Calculated properties

Compound  Symmetry  Case  Functional  Remark  Result
Ga vacancy with added 3 H near the interface of Al2O3 on As-terminated In0.5Ga0.5As(001)  -  5.4 Å inside the In$_{0.5}$Ga$_{0.5}$As from interface 1, where its top As-terminated (001) surface meets Al$_{2}$O$_{3}$  hybrid DFT (HSE06)  one site in one model  M$_{tot}$ (spin) for charge state +2 0.00 Bohr magnetons
the transition state of the gas-phase insertion CuI + SiCl2 → Cu(SiCl2I)  -  singlet path, step 2 of 2  ωB97X-D3(BJ)  -  imaginary-mode wavenumber (magnitude) 69 1/cm; sum of Hirshfeld atomic charges Σq over the fragment from reactant 1 0.18 e
gaseous PCl2(NHtBu)  -  name: (tert-butylamino)dichlorophosphine  binary-encounter-Bethe (BEB) theory on G0W0 levels//ωB97X-D3(BJ)  not checked against measurements  Maxwellian electron-impact ionization rate coefficient at T$_{e}$ = 2 eV 5.2e-16 m³/s; Maxwellian electron-impact ionization rate coefficient at T$_{e}$ = 3 eV 4.5e-15 m³/s; Maxwellian electron-impact ionization rate coefficient at T$_{e}$ = 5 eV 3.1e-14 m³/s; Maxwellian electron-impact ionization rate coefficient at T$_{e}$ = 10 eV 1.7e-13 m³/s
reaction Ru(cymene)(tmm)* → Ru(cymene)* + tmm* on Ru(0001) precovered with 7.5 O per nm²  -  1.59 nm² cell, cymene: p-cymene, tmm: trimethylenemethane  r2SCAN+rVV10//rev-vdW-DF2  the same calculation in rev-vdW-DF2 missed its lab check on clean surfaces' barriers; the clean surface's value is doubtful; only an estimate, as no saddle converged; it binds differently on the clean surface  ΔE$_{TS}$ relative to the clean surface (gas-phase reference for both) -0.76 eV
zinc-blende GaP  F-43m  Sc on Ga's site, in its lowest form at each charge  DFT (r2SCAN)  not checked against measurements  relaxation volume of the defect with charge 0 11.8 Å3; slope of the defect formation energy versus biaxial strain in the (001) plane (tensile positive) for charge state 0 -74 meV/%; dE_f/dε (uniaxial stress ∥ [110], tensile ε > 0, q = 0) -36 meV/%
O vacancy near the interface of SiO$_{2}$ on the (0001) and (000-1) faces of 4H-SiC  -  3.1 Å into the amorphous SiO2 from interface 1, the Si face, (0001), of 4H-SiC against SiO2, total charge 0, reaction: Si-Si + a free H atom → Si• + H-Si, or a bridge of H  RPBE  one path at one site in one model; the reactants have a lower arrangement; not checked against measurements  E$_{initial}$ (ref. neutral site + isolated H atom) 0.57 eV
gas-phase dissociative electron attachment e⁻ + V(NtBu)I3 → VI3 + NtBu⁻  -  -  B2GP-PLYP-D3(BJ)//ωB97X-D3(BJ)  not checked against measurements; the double hybrid and the other functionals disagree; an electronic state is unsure  0 K thermochemical limit for the reaction 5.56 eV
amorphous InGaO_x (In/Ga = 2/1)  -  O atom (neighbours In at 2.11 Å (which has 6 O), In at 2.13 Å (5 O), In at 2.23 Å (5 O), In at 2.25 Å (6 O)), defect-free, melt-quenched sample 5, broadened by 1 eV, energy scale aligned to the experimental peak of ZnO  LAK with a full core hole on r2SCAN geometries  such values missed their lab check; a learned potential made the glass  X-ray absorption onset E$_{onset}$ at the O K edge (0.25 Mb criterion) 531.64 eV; centroid energy of the O K-edge absorption spectrum between 528 and 548 eV 538.51 eV; photon energy of the 1st of 2 absorption maxima at the oxygen K edge 533.2 eV; O K-edge XAS peak position (peak 2 of 2) 539.7 eV
amorphous GaZnO_x (Ga/Zn = 1/5)  -  O atom (bonded to 4 Zn; 3.96 Å from the defect) at interstitial H (charge -1; as H on metal; nearest metals Zn at 1.7 Å, Zn at 1.8 Å, Zn at 2.8 Å, Zn at 3.3 Å and Zn at 3.4 Å)  HSE06 on r2SCAN geometries  such values missed their lab check; a learned potential made the glass; usually not the lowest form at this charge  nuclear quadrupole coupling constant C_Q of ¹⁷O -2.38 MHz
Mo-for-Al substitution at the Σ3 (112)[1$\bar{1}$0] STGB of L1_2 Al$_{3}$Sc  -  solute swapped for an Al atom 0.3 Å from the plane of the boundary, one per 1.64 nm² of boundary area  DFT (r2SCAN)  not checked against measurements; the solute relaxes over 1 Å off that site  bulk-to-segregation-site energy difference for the solute, substitutional in bulk Al$_{3}$Sc as reference (negative = exothermic segregation) 0.09 eV
cubic GaAs  F$\bar{4}$3m, No. 216  substitutional Si on the Ga site at the Ga core of a Lomer dislocation, Burgers vector 1/2⟨110⟩, line along ⟨110⟩, glide plane (001), core structure: 5/7 ring, one defect per 16.0 Å of line  DFT (r2SCAN)  the crystal between the cell's cores is strongly sheared  Si nearest-neighbour distance at the dislocation core (q = +1) 2.31 angstrom; q_Löwdin(Si) at the dislocation core, defect charge q = +1 0.39 e; lowest-energy site to core center distance (q = +1) 4.4 angstrom; ΔV/V (Voronoi) of its most favorable site in the clean core (q = +1) -10.6 %
Ti diffusion along the Σ5(210)[001] STGB in fcc Al  -  -  RPBE  the same calculation in r2SCAN missed its lab check; may depend on the cell's width  Ti–V pair migration energy along [001] (Al sites) 0.95 eV; Ti–V pair migration energy along [1$\bar{2}$0] (Al sites) 1.08 eV; E$_{m}$(Ti_i) along [001], interstitial or interstitialcy 1.02 eV; E$_{m}$(Ti_i) along [1$\bar{2}$0], interstitial or interstitialcy 1.37 eV
amorphous GaZnO_x (Ga/Zn = 1/2)  -  O atom (neighbours Ga at 1.83 Å (which has 4 O), Ga at 1.87 Å (4 O), Zn at 2.03 Å (4 O)), quenched, defect-free, sample ID 6  LAK ΔSCF on r2SCAN geometries  not checked against measurements; a learned potential made the glass  oxygen 1s core-level binding energy minus its mean value in the film without defects 0.60 eV
Cu  Fm$\bar{3}$m, No. 225  periodically ordered alloy containing 1 Os_Cu per 16 Cu lattice sites, charge-neutral Cu$_{15}$Os supercell (Im-3m) under uniaxial tensile stress along [110]  RPBE  not checked against measurements; earlier instabilities weren't tested  ideal tensile strength σ$_{ideal}$ at the first Cauchy stress maximum 4.43 GPa; ε$_{eng}$ at peak tensile stress 7.5 %
gadolinium and germanium co-doped monoclinic Hf$_{0.5}$Zr$_{0.5}$O$_{2}$ (P21/c) on 6.25% and 3.12% of cation sites respectively, with 1.56% of O sites vacant for charge compensation  -  cell and ions relaxed to zero stress, single Zr$_{15}$Hf$_{14}$Gd$_{2}$GeO$_{63}$ SQS cell  r2SCAN+rVV10  not checked against measurements  bulk modulus (Voigt–Reuss–Hill average) 174 GPa; modulus of rigidity (Hill average) 89 GPa
clean β-Ga$_{2}$O$_{3}$(010) surface  -  ligand transfer O* + BF3 → O-BF2* + F*, which hands F to a top Ga atom (originally bonded to 3 O), 1.37 nm² supercell  HSE06-D3(BJ)//r2SCAN+rVV10  not checked against measurements; the surface is metastable, as it has a lower form  ΔE$_{ads}$ before reaction (negative if bound) -2.38 eV; reaction energy ΔE$_{r}$ from the isolated reactants to the product -2.69 eV
dissociation of adsorbed Al(CH$_{3}$)$_{2}$Cl$_{2}$ into adsorbed Al(CH$_{3}$)Cl$_{2}$ and CH$_{3}$ on Al/Cu-terminated η2-CuAl(001) (axis setting b < c < a)  -  -  rev-vdW-DF2  -  transition-state Al–C bond length for the bond being broken 2.53 angstrom; magnitude of the imaginary vibrational wavenumber at the saddle point, slab kept rigid 105 1/cm; net QTAIM charge on the adsorbate in the transition state -1.29 e; zero-point vibrational energy correction to the forward reaction barrier -0.01 eV
reaction NiCp(NO)* → Ni(Cp)* + NO* on Al-terminated NiAl(100)  -  -  harmonic transition-state theory on r2SCAN+rVV10//rev-vdW-DF2  the same calculation in rev-vdW-DF2 missed its lab check on barriers; an adsorbate's ring lies on the surface, and has nearly left its metal; it probably has a faster way to split; no saddle, as the path falls straight to the products  log10 k$_{f}$(200 °C) in s⁻¹ 11.3; log10 k$_{f}$(300 °C) in s⁻¹ 11.5; log10 k$_{f}$(400 °C) in s⁻¹ 11.7
interfacial Nb in the Cu(111)/N-TiN(111) coincidence interface (N-terminated TiN)  -  A = 0.66 nm² per solute, coincidence lattice of 4:3 surface meshes, azimuthal rotation 30°, TiN strained by -2.4% and -2.4%  DFT-PBEsol  the same calculation in r2SCAN missed its lab check; an idealized interface, with no sites tried inside the TiN; may depend strongly on the coverage; the two sides sheared, so it depends on the coverage  solute-induced change in the work of separation per solute atom in the Rice-Wang model, solute on the TiN side after fracture (negative = embrittling) -1.53 eV
amorphous InGaO_x (In/Ga = 3/1)  -  O atom (bonded to 4 In; 3.62 Å from the defect) at interstitial H (charge -1; as a hydroxyl; nearest metals In at 2.6 Å, In at 2.6 Å, In at 2.7 Å, In at 2.7 Å and In at 3.1 Å)  LAK on r2SCAN geometries  such values missed their lab check; a learned potential made the glass; metals trap two of the electrons, and in HSE06 such forms are almost never as stable as charge +1; includes a lasting rearrangement of the glass  nuclear quadrupole coupling constant C_Q of ¹⁷O 1.81 MHz
α-cristobalite SiO2(101) with 4.9 single silanols per nm²  -  band of the O-H stretch of OH bonded to Si (one mode per cell) at the reacting site after the step Ta-O-H* + HfCl4 → Ta-O-HfCl3* + HCl (earlier: TaCl5 binds at O-H and loses Cl as HCl, then H2O replaces the grafted group's Cl with OH, releasing HCl (four times)), 1.6 nm² cell  DFT-PBEsol  such values missed their lab check in r2SCAN+rVV10; the product may have lower forms  harm. freq. 3643 1/cm
HfO$_{2}$(001) (monoclinic, clean surface)  -  C atom (bonded to H, 2 C and Ru, and to Hf of the surface; one of 2 alike) of intact adsorbed RuCp2, surface coverage 0.95 nm⁻²  PBEsol ΔSCF on r2SCAN+rVV10 geometries  its lab check passed, but had no case like this; the surface is metastable, as it has a lower form; a bond of the surface opens  C 1s core ionization energy (relative to the vacuum level of the surface with no adsorbate, calibrated using one experimental peak) 290.80 eV
gas-phase silylation MnCp2 + SiH4 → Mn(SiH3)Cp + CpH  -  -  ωB97M-V//ωB97X-D3(BJ)  not checked against measurements; a ground state's spin is unsure  activation enthalpy at 298 K (from separated reactants, sextet path) 145.8 kJ/mol
amorphous InGaZn$_{4}$O$_{7}$ capped with amorphous HfO$_{2}$  -  O atom (bonded to 1 Ga at 1.89 Å, 2 Zn at 2.00 to 2.02 Å and 1 Hf at 2.32 Å; 2.8 Å from the defect's centre; 0.6 Å into the amorphous InGaZn4O7 from the interface) at an O vacancy with 2 N in place of 2 O beside it (charge 0; 1.1 Å into the amorphous InGaZn4O7 from the interface) in a stack  HSE06 ΔSCF  atoms' shifts narrowly missed their lab check; one small model of the interface; includes a wider rearrangement of the stack  O 1s BE shift (reference: mean peak position inside the amorphous InGaZn$_{4}$O$_{7}$, defect absent) -0.59 eV
alpha-Al2O3  R-3c  Zn on Al's site next to interstitial Cu, charge +1, spin 1/2, about C1 symmetry, nucleus: Zn with 6 O at 1.93 to 2.13 Å and 1 Cu at 2.18 Å, part of the defect, 2.18 Å from the atom with the most spin  r2SCAN on HSE06 geometries  -  C$_{Q}$(⁶⁷Zn) -3.19 MHz; site spin magnetisation (Voronoi-cell integration) -0.003 electrons
hydroxylated anatase-phase TiO$_{2}$ (001), terminal OH site density 4.7 per nm²  -  reaction O-H* + ZrCp(NMe2)3 → O-Zr(C5H5)(NMe2)2* + HNMe2 (first ligand exchange), 1.28 nm² supercell  rev-vdW-DF2//r2SCAN+rVV10  r2SCAN+rVV10 missed its lab check on barriers; no saddle was found; the barrier from the intact adsorbed state is unknown  energetic span of the reaction path, desorption included (largest rise from any state to a later one) 0.13 eV
reaction RuCl2(CO)3* + Al* -> RuCl(CO)3* + AlCl* on aluminum-terminated RuAl(100) precovered with 14.9 Al/nm²  -  in-plane cell area 1.61 nm²  r2SCAN+rVV10//rev-vdW-DF2  the same calculation in rev-vdW-DF2 missed its lab check on clean surfaces' barriers; the surface itself rearranges; it may split as it lands; the layer is metastable; no saddle was found on the path  activation energy along the proposed path, from separately adsorbed reactants 0.36 eV
amorphous In-Ga-Zn-O (In:Ga:Zn = 3:1:2)  -  O atom (bonded to 3 In and 1 Zn; 3.36 Å from the defect) at an O vacancy holding two H (charge 0; as two H on metals; the missing O was bonded to 4 In; nearest metals In at 2.1 Å, In at 2.2 Å, In at 2.5 Å, In at 2.5 Å and Ga at 3.6 Å)  DFT (r2SCAN)  such values missed their lab check; a learned potential made the glass  nuclear quadrupole coupling constant C_Q of ¹⁷O -2.41 MHz; η$_{Q}$ 0.59
individual tungsten adatom on a two-monolayer pseudomorphic platinum film on Ir(111)  -  -  RPBE  not checked against measurements; the added element's arrangement is assumed  surface migration energy by the hopping mechanism, easiest direction 0.172 eV; adatom–surface atom exchange barrier, E$_{ex}$ 0.617 eV
OH adsorbate on the clean (110) face of rutile-structured GeO$_{2}$  -  adsorbed without dissociation, 0.93/nm²  r2SCAN+rVV10  a self-trapped state could be lower; the gap nearly closes, so it's sensitive to the cell and method  slab deformation energy 1.32 eV; adsorbate distortion energy 0.00 eV; interaction energy of the deformed adsorbate and surface -2.71 eV; ΔE$_{c}$,nl on adsorption (nonlocal dispersion term) -0.14 eV; change in zero-point energy upon adsorption 0.14 eV; highest harmonic vibrational frequency of the adsorbate 3641 1/cm
amorphous InGaZnO$_{4}$ with a surface OH density of 6.9 nm⁻²  -  reaction O-H* + GaCl3 → O-GaCl2* + HCl (first ligand exchange), cell area 1.16 nm²  RPBE//r2SCAN+rVV10  r2SCAN+rVV10 missed its lab check on barriers; one patch of a glass that a learned potential made  intrinsic activation energy (adsorbed state to transition state) 1.21 eV; E$_{TS}$ relative to the separated reactants 0.20 eV; reverse activation energy (largest rise from a minimum to a saddle point) 0.23 eV; overall barrier for reaction and desorption, taken as the largest uphill energy difference from any earlier to any later state 1.21 eV
hexagonal TaB$_{2}$  P6/mmm, No. 191  vacancy-mediated migration of lanthanum, on the Ta sublattice, in a pair with one Ta vacancy  DFT (r2SCAN)  not checked against measurements; the ideal crystal is unstable in this method; activation energies built on it missed their lab check  E$_{m}$ in the (001) plane 5.86 eV; upper bound on the migration barrier for three-dimensional diffusion 8.92 eV; energy of the highest solute–vacancy exchange transition state above the lowest-energy solute–vacancy pair 3.87 eV